At the vdW-DF-cx level, a neutral carbon interstitial defect (C_i) in hexagonal LaSiZn [No. 194] (supercell size: 36 atoms) shows a DOS within ~0.4 eV of E_F of 0.519 states/eV per atom.
At the BLYP level, La3FeC3 [Cmcm] shows a net spin moment of 0.09 Bohr magnetons per atom.